formula  symmetry  case  method  remark  result
monoclinic SnHgAg2Te2S2  C2, No. 5  (001) surface  r2SCAN+rVV10  -  surface energy σ 0.38 J/m²
CeFe2Si2  I4/mmm  -  r2SCAN  -  G 68 GPa; Young modulus 171 GPa
Ag3PbP7  P21/m  -  HSE06  -  computed minimum vertical gap between the valence and conduction bands 1.27 eV
monoclinic Sc5S6  C2/m, No. 12  -  r2SCAN  -  mean atomic volume 19.0 Å3/atom
stannite GaZn2CuSe4  -  -  HSE06  -  computed minimum vertical gap between the valence and conduction bands 1.80 eV
rhombohedral Pt3B2  R-3c, No. 167  -  r2SCAN  -  crystal elongation from the Wulff construction 1; flatness of the Wulff construction 1.11; area-weighted mean surface energy from the Wulff construction 1.454 J/m²; 5 nm particle formation energy -0.105 eV per atom; Wulff shape sphericity Ψ 0.94
cubic Au7V  Fm-3m, No. 225  -  r2SCAN+rVV10  -  computed bandgap energy 0.00 eV
wurtzite-stannite ZnCu2GeS4  -  -  r2SCAN  -  mean atomic volume 18.5 Å3/atom
orthorhombic TaCu3Te2S2  Cmm2, No. 35  (110) surface  r2SCAN  -  surface energy σ 0.41 J/m²
orthorhombic Bi2TlCs3  Ibam, No. 72  -  r2SCAN+rVV10  -  G 5 GPa; Young modulus 14 GPa
rhombohedral CuSr2O2Br  R-3m, No. 166  -  r2SCAN  -  net spin moment 0.00 μB per atom
rhombohedral Sn3Te4  R-3m, No. 166  -  r2SCAN+rVV10  -  crystal elongation from the Wulff construction 1; flatness of the Wulff construction 2.155; Wulff area ratio A_{hkl}/A_total for the dominant form 42 %; area-weighted mean surface energy from the Wulff construction 0.29 J/m²; 5 nm particle formation energy -0.169 eV per atom; Wulff shape sphericity Ψ 0.84
W2N3  P63/mmc  -  r2SCAN+D4  -  mean atomic volume 11.2 Å3/atom
trigonal Nb15TaMg32O72  P3, No. 143  -  r2SCAN  -  enthalpy of formation -3.01 eV per atom
Dy3Hg4Cd  R-3m  -  r2SCAN+rVV10  -  enthalpy of formation -0.56 eV per atom
orthorhombic Zn3Rh2Li  Cmmm, No. 65  -  r2SCAN  -  net spin moment 0.00 μB per atom
tetragonal Hf4MgN5  I4/m, No. 87  (310) surface  r2SCAN  on (310), next to Hf  Ea(H2(g) dissociative adsorption, r2SCAN) 0.276 eV; ΔE‡_diss(H2*, r²SCAN) 0.39 eV; transition-state (TS) energy for H2 splitting at the r2SCAN level 0.28 eV; r2SCAN dissociative adsorption energy of H2 (adjacent fragments) -1.11 eV
B3 MgTe  -  (110) surface  r2SCAN  -  surface energy σ 0.38 J/m²
monoclinic Y3Ba2S6  C2/m, No. 12  -  r2SCAN+rVV10  -  enthalpy of formation -2.43 eV per atom
triclinic Ta6S  P-1, No. 2  O_i center  r2SCAN  -  binding energy of an extra oxygen atom to the host lattice 3.86 eV; relaxation volume Ω_rel of an interstitial oxygen atom 3.4 Å³; Δμ_tot of the cell upon incorporation of a single O atom 0.00 Bohr magnetons
orthorhombic Zn2BaO3  Cmc21, No. 36  -  r2SCAN+rVV10  -  enthalpy of formation -2.09 eV per atom
orthorhombic GaY6S4  Cmcm, No. 63  (130) surface  PBEsol  -  surface energy σ 0.90 J/m²
Sm2C2Te  C2/c  -  HSE06  -  density 7.04 g/cm3; E_compound − E_competing phases -43 meV per atom
orthorhombic GaZn2O2N  Cmc21, No. 36  -  HSE06  -  computed bandgap energy 2.39 eV